{"formula": "vivianite (Fe₃(PO₄)₂·8H₂O)", "xc": "r2SCAN+U+rVV10", "elastic tensor component C44 [GPa]": 27.7, "elastic tensor component C55 [GPa]": 42.7, "elastic tensor component C66 [GPa]": 18.9, "elastic tensor component C15 [GPa]": 10.4, "elastic tensor component C25 [GPa]": -0.1, "elastic tensor component C35 [GPa]": 2.8}
{"formula": "AlAg₄Y₅", "sg": "P4/mmm", "xc": "r²SCAN", "optical reflectivity R at 450 nm [%]": 40, "optical reflectivity R at 550 nm [%]": 49, "optical reflectivity R at 633 nm [%]": 54, "optical reflectivity R at 650 nm [%]": 53}
{"formula": "CuBaAsS₄", "sg": "I4̄", "xc": "r2SCAN+rVV10", "pressure coefficient of the band gap dE_g/dP [meV/GPa]": -37.0, "calculated bandgap volume deformation potential αV [eV]": 1.19, "calculated direct-gap volume deformation potential aV [eV]": 1.19, "bulk modulus [GPa]": 32.1}
{"formula": "TiIn₃Mg₂S₈", "sg": "R3̄m", "xc": "r²SCAN", "average titanium spin moment with its induced spin polarisation included [Bohr magnetons]": 1}
{"formula": "Ga₂TeSe₂", "sg": "Cc", "xc": "r2SCAN+rVV10 shifted to the HSE06 gap", "calculated absorption edge offset above Eg [eV]": 0.13, "direct absorption edge (α = 10 μm⁻¹) [eV]": 2.79, "optical absorption coefficient for vertical transitions at a wavelength of 589 nm [per μm]": 1.6, "ideal PCE at 0.5 μm absorber thickness (direct transitions only) [%]": 20.8}
{"formula": "PdYAsO", "sg": "P4/nmm", "xc": "r²SCAN", "interband imaginary permittivity ε″ at 0.5 eV": 12, "interband imaginary permittivity ε″ at 0.75 eV": 15, "interband imaginary permittivity ε″ at 1 eV": 8.4, "interband imaginary permittivity ε″ at 1.25 eV": 2.9, "interband imaginary permittivity ε″ at 1.5 eV": 1.2, "interband imaginary permittivity ε″ at 2 eV": 0.97}
{"formula": "BeMgS₂", "sg": "I4̄2d", "xc": "r²SCAN", "bulk modulus B [GPa]": 76}
{"formula": "AuYOS", "sg": "P222₁", "xc": "r²SCAN", "shear modulus G [GPa]": 17.9, "Young modulus [GPa]": 49.5, "ν": 0.38, "ρ [g/cm3]": 6.54, "bulk modulus [GPa]": 68.0, "elastic anisotropy index Aᵁ": 16}